* wurtzite GaN (P63mc), P on N's site next to S on N's site, charge +1, atom: P with 4 Ga at 2.18 to 2.21 Å, part of the defect: HSE06 ΔSCF on r²SCAN geometries (remark: such values missed their lab check, which had only other elements) P 2p XPS chemical shift vs. P on the Ga site (q = +2) -5.84 eV